Simulation summary

compound; symmetry; system; functional; remark; result
TiB; Pnma; Br substituting for B, 1 in 16; r2SCAN-L; doubtful: it includes the strain energy of another functional's geometry; substitutional energy 3.90 eV
VMoAs4; Cm, no. 8; (010) facet, 9.8 Å thick film; LDA; doubtful: it includes the strain energy of another functional's geometry; surface energy per unit area 1.76 J/m²
Sc5Co; C2/m, no. 12; (100) facet, 10.1 Å thick film; PBEsol; -; work function 3.20 eV
KCaBrI2; P21/m, no. 11; -; r2SCAN+D3(BJ); -; electron band mass 0.79 m₀
Tl2RuCl2Br4; C2/m, no. 12; -; r²SCAN; -; total magnetic moment per atom 0.22 μB per atom
Ca2CuNiSi4; Imm2, no. 44; -; PBEsol; -; avg. distance from Cu to its 6 NNs 2.372 Å
BaZn2Si2; I4/mmm, no. 139; (100) facet, 4.4 Å thick film; PBEsol; -; work function 3.14 eV
9R-BaGeO3; R-3m, no. 166; -; PBEsol; -; K_0 124 GPa
SrAlSiH; P3m1, no. 156; (11-20) facet, 8.4 Å thick film; HSE06; -; theoretical smallest direct gap 1.345 eV
Rb2AsP2; Fmmm, no. 69; neutral Rb vacancy (V_Rb) (8-fold site), 50-atom simulation cell; LDA; doubtful; "total spin moment per cell 0.001 μB; maximum site-projected spin moment 0.000 μB"
Ba3Sr; P-6m2; Lu substituting for Ba (next to 12 Ba), 1 in 27; WC; -; N(E) within ~0.4 eV of E_F 1.495 states/eV per atom
ScRhGa5; P4/mmm, no. 123; Ni incorporated on the Rh sublattice (Ni_Rh), 1 out of 4; r2SCAN+rVV10; -; N(E) within ~0.4 eV of E_F 0.278 states/eV per atom
MgYGe; I4/mmm, no. 139; Al incorporated on the Ge sublattice (Al_Ge), 1 out of 10; HSE06; -; substitutional energy 1.57 eV
Tl4InI5; Immm, no. 71; (010) facet, 3.4 Å thick film; PBEsol; -; surface energy per unit area 0.13 J/m²
AlB2-type VB2; P6/mmm, no. 191; neutral interstitial N atom (N_i), 24-atom simulation cell; r²SCAN; -; largest displacement of a host atom 0.183 Å
LaY3As4; Cmmm, no. 65; neutral La self-interstitial (La_i), supercell size: 32 atoms, reference: pure elements; HSE06; doubtful: it includes the strain energy of another functional's geometry; defect formation enthalpy ΔH_f 3.50 eV
ordered Y3Sc0.5Ga0.5N4; R-3m, no. 166; neutral interstitial Li atom (Li_i), 48-atom simulation cell; HSE06; -; "theoretical widest band gap in the vicinity of the Fermi level 1.278 eV; theoretical HOMO-LUMO gap 0.000 eV"
Ti2RuPt5; Pbam, no. 55; neutral Pt vacancy (V_Pt) (site 3 of 3), supercell size: 32 atoms, reference: pure elements; BEEF-vdW; doubtful: it includes the strain energy of another functional's geometry; defect formation enthalpy ΔH_f 2.04 eV
Mg2PdAu4Zn; P4/mmm, no. 123; neutral Pd antisite on the Au site (Pd_Au), supercell size: 32 atoms, reference: pure elements; mBEEF; doubtful: it includes the strain energy of another functional's geometry; defect formation enthalpy ΔH_f -0.20 eV
FeCo2Ni2; R3m, no. 160; -; vdW-DF2; -; total magnetic moment per atom 1.34 μB per atom
Ti2WCuAl8; Amm2, no. 38; Fe incorporated on the Al sublattice (Fe_Al) (next to 8 Al, 1 Cu, 2 Ti and 1 W), 1 out of 24; HSE06; -; "N(E) within ~0.4 eV of E_F 0.274 states/eV per atom; spin polarisation near the Fermi level -2.36 %; total spin moment per cell 2.329 μB; maximum site-projected spin moment 2.884 μB"
TlNiGaF6; P312, no. 149; (11-20) facet, 10.4 Å thick film; SOGGA; -; maximum site-projected spin moment 1.672 μB
BaTl2S2; R-3m, no. 166; -; r2SCAN+rVV10+SOC; -; volume 30.6 Å3/atom
ScAuSnS2Se; Cmcm, no. 63; (010) facet, 21.0 Å thick film; HSE06; -; surface energy per unit area 0.16 J/m²